According to DFT-r2SCAN, Cu₂AuSn intermetallic (P4/mmm) (remark: doubtful) has a Fermi velocity averaged over the Fermi surface of 11.24 10⁵ m/s.

According to DFT-PBEsol, CdSbAs (P3m1) (remark: doubtful) has a Fermi velocity averaged over the Fermi surface of 8.639 10⁵ m/s.

According to HSEsol, MgSc₂Rh intermetallic (P4/mmm) (lattice fixed to that of MgSc₂Co) (remark: doubtful) has a Fermi velocity averaged over the Fermi surface of 5.926 10⁵ m/s.

At the DFT-PBEsol level, ZrPo (P6₃/mmc) (+1.5% uniaxial deformation along [11̄00], cell otherwise fixed) (remark: doubtful) shows a Fermi velocity averaged over the Fermi surface of 3.486 10⁵ m/s.

At the LDA+SOC level, SiPd₂ (I4/mmm) (remark: doubtful) shows a Fermi velocity averaged over the Fermi surface of 7.602 10⁵ m/s.

At the DFT-PBEsol level, Zr₂PbB (zirconium lead boride) (R3̄m) (lattice fixed to that of Zr₂GaB) (remark: doubtful) shows a Fermi velocity averaged over the Fermi surface of 4.944 10⁵ m/s.

At the LAK level, CaAu2 (P6/mmm) (remark: doubtful) shows a Fermi velocity averaged over the Fermi surface of 9.293 10⁵ m/s.

According to HISS, ordered Al₀.₇₅Ga₀.₂₅ (Pm3̄m) has a Fermi velocity averaged over the Fermi surface of 14.57 10⁵ m/s, a G_VRH of 13.28 GPa, an E_VRH of 37.70 GPa, a stiffness matrix element C11 of 88.88 GPa, a stiffness matrix element C12 of 72.72 GPa and a stiffness matrix element C44 of 18.52 GPa.

According to DFT-PBEsol, LiO (P63/mmc) (started as wurtzite) (remark: doubtful) has a Fermi velocity averaged over the Fermi surface of 1.813 10⁵ m/s.

According to HSE03, W₂RuPt intermetallic (P4/mmm) has a Fermi velocity averaged over the Fermi surface of 7.741 10⁵ m/s.

At the DFT-r2SCAN level, PbGa₂ intermetallic (I4/mmm) (remark: doubtful) shows a Fermi velocity averaged over the Fermi surface of 13.04 10⁵ m/s.

At the DFT-PBEsol level, Cu3Ag (Pmm2) (remark: doubtful) shows a Fermi velocity averaged over the Fermi surface of 9.241 10⁵ m/s.